First-principles data

| crystal | case | theory | remark | result |
|---|---|---|---|---|
| Pca2₁ ZrO$_{2}$ with 6.25% Gd on cation sites, compensated by vacancies on 1.56% of O sites | (001) epitaxial film, biaxial strain of +1%, alloy modelled by one Zr$_{30}$Gd$_{2}$O$_{63}$ SQS, spatially uniform switching via a tetragonal structure | r2SCAN+rVV10 | not checked against measurements | switching barrier 26.7 meV per formula unit; energy of the reversed state relative to the start, with the dopants left in place 14.6 meV per formula unit; spontaneous polarization (half the charge switched along c) 44.7 μC/cm² |
| Be,O-codoped wurtzite AlN with 8.33% of the cation sites occupied by Be and 8.33% of the anion sites by O | stress-free, one Al$_{44}$Be$_{4}$N$_{44}$O$_{4}$ SQS, homogeneous ferroelectric reversal along the path through the layered-hexagonal nonpolar reference | DFT (r2SCAN) | not checked against measurements | switching barrier 230.4 meV per formula unit; energy of the reversed state relative to the start, with the dopants left in place -0.7 meV per formula unit; spontaneous polarization (half the charge switched along c) 133.6 μC/cm² |
| cation-codoped polar orthorhombic Hf$_{0.5}$Zr$_{0.5}$O$_{2}$ containing Y (6.25% of cation sites) and Ta (6.25% of cation sites) | σ = 0, Hf$_{14}$Zr$_{14}$Y$_{2}$Ta$_{2}$O$_{64}$ SQS (one configuration), lowest path found for P reversal of 32 f.u., no constraint on the path | r2SCAN+rVV10 | not checked against measurements | switching barrier 46.9 meV per formula unit |
| polar orthorhombic (Pca21) ZrO2 with Sr on 3.12% of the cation sites and compensating vacancies on 1.56% of the O sites | (001) film at -1% biaxial strain, one quasi-random Zr31SrO63 cell, uniform polarization reversal with oxygen crossing the cation planes, through Pbcm | DFT (r2SCAN) | not checked against measurements | switching barrier 137.6 meV per formula unit; energy of the reversed state relative to the start, with the dopants left in place -0.1 meV per formula unit; spontaneous polarization (half the charge switched along c) 64.6 μC/cm² |
| orthorhombic Pca2_1 HfO$_{2}$:Zr with Zr on 25% of cation sites and the dopants put into adjacent cation planes in turn, the planes normal to the polar phase's c axis | Hf$_{24}$Zr$_{8}$O$_{64}$ cell at zero stress, most favorable ferroelectric switching path found without constraints in 32 formula units | DFT (PBEsol) | not checked against measurements | switching barrier 58.3 meV per formula unit |
| Pca2₁ Hf$_{0.5}$Zr$_{0.5}$O$_{2}$ with 6.25% Gd on cation sites, compensated by vacancies on 1.56% of O sites | (111) epitaxial film, biaxial strain of +3%, alloy modelled by one Hf$_{15}$Zr$_{15}$Gd$_{2}$O$_{63}$ SQS, spatially uniform switching via a tetragonal structure | HSE06 on r2SCAN+rVV10 geometries | not checked against measurements | switching barrier 19.1 meV per formula unit |
| cation-codoped polar orthorhombic HfO$_{2}$ containing La (3.12% of cation sites) and Ta (3.12% of cation sites) | σ = 0, Hf$_{30}$LaTaO$_{64}$ SQS (one configuration), lowest path found for P reversal of 32 f.u., no constraint on the path | DFT-LDA | not checked against measurements | switching barrier 58.3 meV per formula unit |
| Pca2₁ HfO$_{2}$ with 3.12% Ca on cation sites, compensated by vacancies on 1.56% of O sites | (111)-oriented film at 0% epitaxial strain, biaxial, one Hf$_{31}$CaO$_{63}$ special quasirandom structure, uniform switching through the Pbcm phase, oxygen ions passing through the cation planes | r2SCAN+rVV10 | not checked against measurements | switching barrier 166.3 meV per formula unit; energy of the reversed state relative to the start, with the dopants left in place -0.1 meV per formula unit; spontaneous polarization (half the charge switched along c) 66.6 μC/cm²; spontaneous polarization (normal to the film) 38.8 μC/cm² |
| Pca2₁ ZrO$_{2}$ with 6.25% Y on cation sites, compensated by vacancies on 1.56% of O sites | (001) film with ε$_{xx}$ = ε$_{yy}$ = -3% in the film plane, one Zr$_{30}$Y$_{2}$O$_{63}$ SQS supercell, homogeneous reversal, former spacer layers carrying the polarization afterwards and former polar layers acting as spacers | DFT (PBEsol) | not checked against measurements | switching barrier 36.0 meV per formula unit; energy of the reversed state relative to the start, with the dopants left in place 24.3 meV per formula unit; spontaneous polarization (half the charge switched along c) 56.2 μC/cm² |
| polar orthorhombic (Pca21) ZrO2 with Sc on 6.25% of the cation sites and compensating vacancies on 1.56% of the O sites | (111) film at 0% biaxial strain, one quasi-random Zr30Sc2O63 cell, uniform polarization reversal with the polar and spacer layers swapping roles | DFT (r2SCAN) | not checked against measurements | switching barrier 35.1 meV per formula unit; energy of the reversed state relative to the start, with the dopants left in place 12.4 meV per formula unit; spontaneous polarization (half the charge switched along c) 47.6 μC/cm² |
| polar orthorhombic (Pca21) Hf0.5Zr0.5O2 with La on 6.25% of the cation sites and compensating vacancies on 1.56% of the O sites | (001) film at +1% biaxial strain, one quasi-random Hf15Zr15La2O63 cell, uniform polarization reversal with oxygen crossing the cation planes, through Pbcm | HSE06 on r2SCAN+rVV10 geometries | not checked against measurements | switching barrier 173.2 meV per formula unit |
| wurtzite GaN with 25% Er on the cation sublattice | stress-free, one Ga$_{36}$Er$_{12}$N$_{48}$ SQS, homogeneous ferroelectric reversal along the path through the layered-hexagonal nonpolar reference | DFT (PBEsol) | not checked against measurements | switching barrier 284.2 meV per formula unit; energy of the reversed state relative to the start, with the dopants left in place 7.6 meV per formula unit; spontaneous polarization (half the charge switched along c) 114.9 μC/cm² |